Computed values

crystal, symmetry, theory, result
C14H12F2N2O3, P-1, r²SCAN+rVV10, nearest-neighbour bond length d(H–N) 1.02 Å; nearest-neighbour bond length d(C–H) 1.08 Å; nearest-neighbour bond length d(C–O) 1.22 Å; nearest-neighbour bond length d(C–F) 1.35 Å; nearest-neighbour C–C distance 1.38 Å
C18H24F12N8NiP2, P-1, DFT-HSE06, calculated band gap 4.28 eV